Computed values

Ni(CH3C(CH2)CH3)Cl adsorbed on Al/Ni-terminated NiAl(110) was studied in rev-vdW-DF2, where its shortest bond from adsorbate Ni to surface Al equals 2.41 Å, its shortest bond from adsorbate Ni to surface Ni equals 2.48 Å, its shortest bond from adsorbate Cl to surface Al equals 2.31 Å, its longest Ni-C bond length within the adsorbate equals 2.04 Å, its longest C-C bond length within the adsorbate equals 1.51 Å and its Ni-Cl bond length within the adsorbate equals 2.28 Å.